Simulation summary

orthorhombic SnAs3 (Pmm2)
functional: DFT (r2SCAN)
width of the energy range where the principal components of Re ε differ in sign: 0.60 eV
interband ε2 averaged over 800–2500 nm: 19

monoclinic Al13La4 (C2/m)
functional: DFT (r2SCAN)
width of the energy range where the principal components of Re ε differ in sign: 0.00 eV
interband ε2 averaged over 800–2500 nm: 54

tetragonal Pd2Ti3Hf (P4mm)
functional: DFT (r2SCAN)
width of the energy range where the principal components of Re ε differ in sign: 0.00 eV
interband ε2 averaged over 800–2500 nm: 37

monoclinic Au2Ca8N3 (C2/m)
functional: DFT (r2SCAN)
width of the energy range where the principal components of Re ε differ in sign: 0.00 eV
interband ε2 averaged over 800–2500 nm: 16